Simulation summary

crystal, symmetry, system, theory, remark, result, lab value
Mg₃Zn₃STe₅, P3m1, -, r²SCAN, -, CBM effective mass 0.16 m_0, -
GdHgTl, P6₃/mmc, -, MACE-MPA-0 (machine-learned potential), -, formation energy from the elements -0.32 eV atom⁻¹, -
trigonal Te, P3₁21, -, MS2, -, modulus of rigidity (Hill average) 19.30 GPa; isotropic Young's modulus in the Voigt–Reuss–Hill (VRH) scheme 45.85 GPa; elastic stiffness constant C11 36.15 GPa; elastic stiffness constant C12 5.36 GPa; elastic stiffness constant C13 23.63 GPa; elastic stiffness constant C33 77.56 GPa, "shear modulus = 16 GPa (trigonal), Young's modulus = 42 GPa (hexagonal), C11 = 32.57 GPa (trigonal, single crystal, 298 K), C12 = 9.1 GPa (single crystal), C13 = 24.5 GPa (single crystal), C33 = 72.2 GPa (trigonal, single crystal)"
Fe5Co3, Cmmm, -, LAK, -, magnetization M 2.42 μB per atom, -
Pb3HfSn2O9, Cmmm, -, GGA-PBEsol, -, calculated band gap 2.59 eV, -
GaTe, -, "two-dimensional (2D) nanosheet, using the GaSe cell parameters", PBE+D3, -, ionization potential 4.45 eV, -
EuCu₄P₁₂, Im3̄, -, PBE+U, -, magnetization M 0.41 μB per atom, -
TaMo₂ReS₈, Pmm2, "biaxial ε∥ = -1%, (010) plane", PBE+D3(BJ), doubtful, CBM effective mass 0.59 m_0, -
InGaAl2O6, Cm, -, GGA-PBE, -, formation energy from the elements -2.26 eV atom⁻¹, -
MgY4P4O, P-43m, -, HSE03, -, calculated direct band gap 0.471 eV, -
ordered Mg₀.₂₅Cd₀.₇₅Te, P1, Cm atomic arrangement with 42% mixed pairs, GGA-PBEsol, -, mean atomic volume 34.0 Å³ per atom, -
Ge₂Si₃C₃Sn₂, P3m1, "biaxial ε∥ = +0.5%, (0001) plane", rev-vdW-DF2, -, a-axis length 3.302 Å; cell parameter along the c axis 17.80 Å; calculated density 4.968 g/cm^3; average distance from each atom to its closest neighbor 2.087 Å; minimum distance from Ge to its nearest neighbors 2.324 Å; longest Ge–X distance (X = first-shell neighbor) 2.729 Å, -